DFT results

We ran PET-MAD-S 1.6 (machine-learned potential) on TaP4 (C2/c, #15) and found that its E_f is -0.41 eV/atom.

We ran RPA@r2SCAN on ScRhNiCd (F-43m) and found that its E_f is -0.49 eV/atom.

When W5TaAl2 (P-4m2, #115) is calculated with optB88-vdW, the E_f is -0.10 eV/atom.

When Pb2Cd2SSe3 (Pm, #6) is calculated with optPBE-vdW, the E_f is -0.57 eV/atom.

We ran r2SCAN+rVV10 on Ca2Mn2Rh2As3P (C2, #5) and found that its E_f is -0.71 eV/atom.

When BaEu4Mg (P4/mmm, #123) is calculated with PET-OMat-S (machine-learned potential), the E_f is -0.01 eV/atom.

We ran DFT-r2SCAN on La3Al (I4/mmm) and found that its E_f is -0.21 eV/atom.

When CsRb2Au3As2 (R-3m) is calculated with PET-OMAD-S+D3(BJ) (machine-learned potential), the E_f is -0.42 eV/atom.

When Ti2ZrZn (P4mm) is calculated with DFT-r2SCAN, the E_f is -0.12 eV/atom.

When Ti3AsN (P6_3/mmc, #194) is calculated with DFT-HSE06 (remark: doubtful: it includes the strain energy of another functional's geometry), the E_f is -0.96 eV/atom.

We ran DFT-PBEsol on ScBiV2O8 (I-4m2, #119) and found that its E_f is -2.48 eV/atom.

We ran vdW-DF-cx on RuMo3CN (Imm2, #44) (remark: doubtful: it includes the strain energy of another functional's geometry) and found that its E_f is -0.18 eV/atom.